HSEsol run on GeAs₂Te₄ (R3̄m, no. 166) finished: computed VBM–CBM gap = 0.45 eV